TaYC2 (R-3m, No. 166); PET-MAD-S 1.6 (machine-learned potential); heat of formation -0.63 eV atom⁻¹
Co2RuSi6 (P-3m1, No. 164), pressure: 20 GPa; LAK; density of states within about 0.2 eV of the Fermi energy 0.293 states/eV per atom
Al3Ni5 (Cmmm, No. 65), (001)-plane biaxial strain: -3%, cell clamped out of plane; PBE (remark: doubtful: the k-mesh, or the interpolation on it, may be too coarse); density of states within about 0.2 eV of the Fermi energy 0.460 states/eV per atom
CaHg2Sb2 (I4/mmm), at 4 GPa; WC; density of states within about 0.2 eV of the Fermi energy 0.465 states/eV per atom
PtFe2Ir (P4/mmm, No. 123); PBEsol; heat of formation -0.12 eV atom⁻¹
GaInTe2 (P63mc, No. 186); PBE+D3(BJ); heat of formation -0.28 eV atom⁻¹
PtSTe (Cm, No. 8); PBE; heat of formation -0.16 eV atom⁻¹
NiPtW2 (Pmmm, No. 47), under biaxial strain of +1% in the (001) plane; PBEsol; volume 14.3 Å^3/atom